Cu7MnAs4 (P-42m), at 1 GPa by RPBE -> DOS within ~0.4 eV of E_F 0.344 states/eV per atom, spin polarization ratio near the Fermi energy 27.03 %, maximum site-projected spin moment 3.088 μB